First-principles data

Compound; Space group; Functional; Result
Fe1 Mg3 O4; #12; r2SCAN+U; "average QTAIM charge of Mg 1.75 e; average QTAIM charge of Fe 1.39 e; average QTAIM charge of O -1.66 e"
Cl3 H2 Tl1; #15; DFT-r2SCAN; "average QTAIM charge of Tl 0.80 e; average QTAIM charge of H 0.40 e; average QTAIM charge of Cl -0.53 e"
Ag2 La3 Pd4; #12; DFT-r2SCAN; "average QTAIM charge of La 1.48 e; average QTAIM charge of Pd -0.88 e; average QTAIM charge of Ag -0.45 e"
Mn4 N3 Zn1; #194; DFT-r2SCAN; "average QTAIM charge of Zn -0.31 e; average QTAIM charge of Mn 1.24 e; average QTAIM charge of N -1.55 e"
In1 Li1 P2 Se6; #5; r2SCAN+rVV10; "average QTAIM charge of Li 0.89 e; average QTAIM charge of In 1.20 e; average QTAIM charge of P 0.42 e; average QTAIM charge of Se -0.49 e"
I6 K2 Na3 Tl1; #12; r2SCAN+rVV10; "average QTAIM charge of K 0.82 e; average QTAIM charge of Na 0.87 e; average QTAIM charge of Tl 0.58 e; average QTAIM charge of I -0.81 e"
Bi1 Ga1 Hf4; #97; DFT-r2SCAN; "average QTAIM charge of Hf 0.73 e; average QTAIM charge of Ga -1.40 e; average QTAIM charge of Bi -1.53 e"
Mg1 Pd2 Y3; #123; DFT-r2SCAN; "average QTAIM charge of Y 1.46 e; average QTAIM charge of Mg -0.59 e; average QTAIM charge of Pd -1.90 e"
Ag2 Ba1 In1 Pd1; #44; DFT-r2SCAN; "average QTAIM charge of Ba 1.28 e; average QTAIM charge of Pd -0.79 e; average QTAIM charge of Ag -0.37 e; average QTAIM charge of In 0.25 e"
In2 P1 Pd8; #71; DFT-r2SCAN; "average QTAIM charge of Pd -0.22 e; average QTAIM charge of In 0.81 e; average QTAIM charge of P 0.14 e"
alpha′-Ag3In; -; DFT-r2SCAN; "average QTAIM charge of Ag -0.15 e; average QTAIM charge of In 0.44 e"
SrCaZn2; P4/mmm; DFT-r2SCAN; "average QTAIM charge of Sr 1.21 e; average QTAIM charge of Ca 1.30 e; average QTAIM charge of Zn -1.26 e"
C30H28CuN8O6S2; P-1; r2SCAN+rVV10; "average QTAIM charge of Cu 1.24 e; average QTAIM charge of C 0.24 e; average QTAIM charge of O -0.75 e; average QTAIM charge of N -0.92 e; average QTAIM charge of H 0.10 e; average QTAIM charge of S 0.20 e"
I6 Na1 Sc2; #163; r2SCAN+rVV10; "average QTAIM charge of Na 0.86 e; average QTAIM charge of Sc 1.64 e; average QTAIM charge of I -0.69 e"
Au2 Pd1 Sn1; #216; DFT-r2SCAN; "average QTAIM charge of Au -0.30 e; average QTAIM charge of Pd -0.20 e; average QTAIM charge of Sn 0.80 e"
Ag1 Al1 Au5; #123; DFT-r2SCAN; "average QTAIM charge of Ag 0.29 e; average QTAIM charge of Au -0.48 e; average QTAIM charge of Al 2.11 e"